{"formula": "Si₀.₅Ge₀.₅(100)(2×1) with one H at each end of every dimer, after taking up 1.6 × 10¹⁴ HF/cm²", "case": "recoil ejection of GeH2 from the surface, kick along the outward normal to the group GeH2 as a whole, which has 1 Ge-Ge and 1 Ge-Si bonds to the surface and whose Ge lies 1.34 Å below the highest atom, 1.22 nm² cell at 0 K", "xc": "r²SCAN molecular dynamics", "remark": "not checked against measurements", "estimated kinetic energy of outward center-of-mass motion of escaped GeH₂ for a recoil of 5.498 eV [eV]": 0.13, "estimated kinetic energy of outward center-of-mass motion of escaped GeH₂ for a recoil of 5.8 eV [eV]": 0.37, "estimated kinetic energy of outward center-of-mass motion of escaped GeH₂ for a recoil of 6.366 eV [eV]": 0.94}